Calculated properties

- bulk diffusion of H in Ir: RPBE+D4 (remark: the same calculation in r2SCAN missed its lab check) activation energy including any defect formation 0.45 eV